Computed values

At the rev-vdW-DF2 on r²SCAN+rVV10 geometries level, one CO2 molecule in Si22C22O33H66 supercell representing low-k OSG (SiCOH) with one terminal methyl per Si (at the limiting aperture of a single model cell, centered 0.97 Å from the closest atom of the undeformed glass, with a nearest contact of 2.51 Å from diffusant O to network H) (remark: not checked against measurements; the glass is a bond-switching model; a lower path may be missing) shows an energy barrier for permeation from the gas phase to the highest saddle point on the most favourable path through the glass of 0.14 eV and a migration energy Em (deepest site to the peak of the lowest-barrier path across the glass) of 0.46 eV. At the r²SCAN on r²SCAN+rVV10 geometries level, one Kr atom in a-SiN:H ([H] = 20 at.%, cell composition Si44N62H26) (passing through the bottleneck of one cell (ring of 7 Si and 7 N), centred 1.71 Å from the nearest atom of the undeformed glass, tightest contact Kr to H at 2.42 Å) (remark: not checked against measurements; the glass is a bond-switching model; bonds of the glass change) shows an energy barrier for permeation from the gas phase to the highest saddle point on the most favourable path through the glass of 4.59 eV and a migration energy Em (deepest site to the peak of the lowest-barrier path across the glass) of 3.53 eV. According to r²SCAN+rVV10, one triplet O2 molecule in SiO2 (amorphous) (at the bottleneck of one simulation cell, in a ring of 7 Si and 7 O, centered 2.1 Å from the nearest atom of the unperturbed glass, shortest O–O contact 2.59 Å) (remark: not checked against measurements; a learned potential made the glass; the search can miss sites where the gas takes an electron or reacts) has an energy barrier for permeation from the gas phase to the highest saddle point on the most favourable path through the glass of 0.44 eV, a migration energy Em (deepest site to the peak of the lowest-barrier path across the glass) of 0.75 eV and a zero-point contribution to the permeation barrier of 0.05 eV. At the PBE0-D3(BJ) on r²SCAN+rVV10 geometries level, one Xe atom in FSG (SiOF) with 7 at.% F (modeled as Si36F8O68) (remark: not checked against measurements; the glass is a bond-switching model) shows a gas permeation barrier, taken as the maximum insertion energy along the easiest path through the glass with respect to the free gas (median of 5 supercells) of 1.47 eV and a median migration energy Em of 5 model cells (deepest site to the peak of the lowest-barrier path across the glass) of 1.69 eV.